Calculated properties

Calculations on Mo2TaCN2 [#187] with DFT (PBEsol) yield an enthalpy of formation of -0.7 eV per atom.
Calculations on Ti2TaNbAl10Hg2 [Pmm2] (far pair) with r2SCAN+rVV10 (remark: doubtful: it includes the strain energy of another functional's geometry) yield a pair interaction energy E_int (negative values indicate attraction) of -0.840 eV.